Calculated properties

1. amorphous 3:2:1 indium-gallium-zinc oxide, In atom (bonded to 5 O and 1 H; to 6 O without the defect; 1.91 Å from the defect) at an O vacancy with one H 6.8 Å away (charge +1; as H on metal; the missing O was bonded to 2 In, 1 Ga and 1 Zn; the metals nearest to the vacant site are Zn at 1.9 Å, In at 1.9 Å, Ga at 2.3 Å, In at 2.5 Å and In at 3.4 Å): DFT (r2SCAN) (remark: not checked against measurements; a learned potential made the glass; includes a lasting rearrangement of the glass; without the cell's charged background, about 0.2 eV higher per unit of positive charge; with the core hole its sign may differ) initial-state In 1s binding-energy shift (relative to its element's mean in the defect-free film) 0.11 eV, initial-state In 1s binding-energy shift (relative to the same atom without the defect) 0.14 eV
2. amorphous In-Ga oxide (In:Ga = 3:1), In atom (bonded to 6 O; 2.55 Å from the defect) at interstitial H (charge -1; as a hydroxyl; nearest metals In at 2.5 Å, In at 2.5 Å, In at 2.8 Å, In at 3.0 Å and In at 3.3 Å): DFT (r2SCAN) (remark: not checked against measurements; a learned potential made the glass; it may ionize in a larger cell; metals trap two of the electrons, and in HSE06 such forms are almost never as stable as charge +1; includes a lasting rearrangement of the glass; without the cell's charged background, about 0.2 eV higher per unit of positive charge; with the core hole its sign may differ) initial-state In 1s binding-energy shift (relative to its element's mean in the defect-free film) 0.11 eV, initial-state In 1s binding-energy shift (relative to the same atom without the defect) -0.12 eV
3. glassy In$_2$O$_3$, In atom (with a share of the trapped electrons; neighbours O at 2.16, 2.19, 2.24, 2.28 and 2.30 Å; nearest metal In at 3.06 Å; 2.09 Å from the defect) at an O vacancy with one H 2.8 Å away (charge -1; as H on metal; the missing O was bonded to 4 In; the metals nearest to the vacant site are In at 1.8 Å, In at 2.1 Å, In at 2.1 Å, In at 2.6 Å and In at 3.7 Å): DFT (r2SCAN) (remark: not checked against measurements; a learned potential made the glass; it may ionize in a larger cell; metals trap two of the electrons, and in HSE06 such forms are almost never as stable as charge +1; without the cell's charged background, about 0.2 eV higher per unit of positive charge; with the core hole its sign may differ) initial-state In 1s binding-energy shift (relative to its element's mean in the defect-free film) 0.59 eV, initial-state In 1s binding-energy shift (relative to the same atom without the defect) 0.33 eV
4. amorphous oxide of In and Ga in the atomic ratio 1:1, In atom (neighbours O at 2.10, 2.12, 2.13, 2.13 and 2.20 Å; nearest metal Ga at 2.95 Å; 2.36 Å from the defect) at an O vacancy (charge +2; the missing O was bonded to 1 In and 2 Ga; nearest metals Ga at 1.9 Å, Ga at 2.1 Å, In at 2.4 Å, In at 3.4 Å and In at 3.6 Å): DFT (r2SCAN) (remark: not checked against measurements; a learned potential made the glass; without the cell's charged background, about 0.2 eV higher per unit of positive charge; with the core hole its sign may differ) initial-state In 1s binding-energy shift (relative to its element's mean in the defect-free film) 0.65 eV, initial-state In 1s binding-energy shift (relative to the same atom without the defect) 0.91 eV
5. amorphous 2:1:3 indium-gallium-zinc oxide, In atom (bonded to 6 O; 3.37 Å from the defect) at interstitial H (charge -1; as a hydroxyl; nearest metals Zn at 2.3 Å, Zn at 2.4 Å, Ga at 2.7 Å, Zn at 2.9 Å and Ga at 3.0 Å): DFT (r2SCAN) (remark: not checked against measurements; a learned potential made the glass; it may ionize in a larger cell; metals trap two of the electrons, and in HSE06 such forms are almost never as stable as charge +1; without the cell's charged background, about 0.2 eV higher per unit of positive charge; with the core hole its sign may differ) initial-state In 1s binding-energy shift (relative to its element's mean in the defect-free film) -0.28 eV, initial-state In 1s binding-energy shift (relative to the same atom without the defect) -0.05 eV
6. amorphous 2:3:1 indium-gallium-zinc oxide, In atom (with a share of the trapped electrons; neighbours O at 2.11, 2.18 and 2.21 Å; nearest metal Ga at 2.63 Å; 3.56 Å from the defect) at interstitial H (charge -1; as a hydroxyl; nearest metals Zn at 2.3 Å, Zn at 2.4 Å, Ga at 2.5 Å, Ga at 2.6 Å and Zn at 2.7 Å): DFT (r2SCAN) (remark: not checked against measurements; a learned potential made the glass; metals trap two of the electrons, and in HSE06 such forms are almost never as stable as charge +1; without the cell's charged background, about 0.2 eV higher per unit of positive charge; with the core hole its sign may differ) initial-state In 1s binding-energy shift (relative to its element's mean in the defect-free film) 0.17 eV, initial-state In 1s binding-energy shift (relative to the same atom without the defect) 0.24 eV
7. amorphous oxide of In and Zn in the atomic ratio 1:1, In atom (bonded to 5 O; 3.36 Å from the defect) at an O vacancy holding one H (charge -1; as H on metal; the missing O was bonded to 1 In and 2 Zn; nearest metals Zn at 1.8 Å, In at 2.4 Å, Zn at 2.4 Å, In at 3.4 Å and Zn at 3.7 Å): DFT (r2SCAN) (remark: not checked against measurements; a learned potential made the glass; it may ionize in a larger cell; metals trap two of the electrons, and in HSE06 such forms are almost never as stable as charge +1; without the cell's charged background, about 0.2 eV higher per unit of positive charge; with the core hole its sign may differ) initial-state In 1s binding-energy shift (relative to its element's mean in the defect-free film) -0.09 eV, initial-state In 1s binding-energy shift (relative to the same atom without the defect) -0.12 eV
8. amorphous 1:4:1 indium-gallium-zinc oxide, In atom (bonded to 6 O; 3.43 Å from the defect) at interstitial H (charge -1; as H on metal; nearest metals In at 1.9 Å, Ga at 1.9 Å, Zn at 2.6 Å, Ga at 2.8 Å and Zn at 3.1 Å): DFT (r2SCAN) (remark: not checked against measurements; a learned potential made the glass; usually not the lowest form at this charge; includes a lasting rearrangement of the glass; without the cell's charged background, about 0.2 eV higher per unit of positive charge; with the core hole its sign may differ) initial-state In 1s binding-energy shift (relative to its element's mean in the defect-free film) 0.14 eV, initial-state In 1s binding-energy shift (relative to the same atom without the defect) 0.00 eV